Calculated properties

Calculations on Zr2Ir6B [P4/mmm] with r2SCAN+SOC yield a density of states within about 0.4 eV of the Fermi energy of 0.382 states/eV per atom.